DFT results

crystal & case & method & remark & standard reduction potential vs. SHE [V] \\
\hline
aqueous-phase redox equilibrium [Sn(HPO4)(OH)3(H2O)2]⁻ + 2 e⁻ + 2 H⁺ ⇌ [Sn(HPO4)(OH)(H2O)]⁻ + 3 H2O & ligand, in any protonation state: phosphate & r²SCAN-D4/SMD//B3LYP-D4 with no outer waters & the same calculation in ωB97M-V/SMD missed its lab check; the method's mean absolute error on like measurements is 0.26 V & 0.21 \\